Calculated properties

formula	symmetry	system	method	remark	result
Sc2RhGa3	No. 194	-	HSE12s	-	calculated bandgap 0.00 eV
MgTi2C	No. 166	Si_{C}, 1-in-7 replacement	PET-OMat-S (machine-learned potential)	-	substitution energy E_sub 2.79 eV
ZnGa2O4 spinel	-	Se_{Zn}, Se doping level: 25%	vdW-DF-cx	-	calculated highest occupied to lowest unoccupied eigenvalue gap 0.666 eV
BaLa2ZnO5	No. 140	Cd_{Zn}, 1-in-4 replacement	MACE-MPA-0+D3(BJ) (machine-learned potential)	-	substitution energy E_sub 1.60 eV
CdZnGeO4	No. 24	V_{Ge}^×, 28-atom simulation cell	vdW-DF-cx	-	total magnetic moment per cell 4 μ_B; largest on-site spin moment 0.825 μ_B
CdHg3Te4	No. 38	-	PBE0	doubtful: it includes the strain energy of another functional's geometry	CdTe–HgTe mixing energy (P42/mnm endmembers as reference) -0.857 meV/atom
HfZn3Al3	No. 166	-	PBEsol	-	formation energy -0.14 eV per atom
Sc2Te3(10-11) surface	No. 167	8.9 Å slab	LDA	-	ionization potential (IP) 5.56 eV